First-principles data

1. interstitial O near the interface of amorphous HfO2 on amorphous In3GaZn2O8, 0.3 Å into the amorphous In3GaZn2O8 from interface 2, bonded to 1 Hf + 1 In + 1 O at charge 0, bonded to 2 Hf + 1 In at charge -2: TASK (remark: one site in one model; shallow levels aren't counted; its depth differs with its charge) stable charge state at the a-In3GaZn2O8 VBM 0.00 e, stable charge state with the Fermi level at the conduction band minimum of a-In3GaZn2O8 -2 e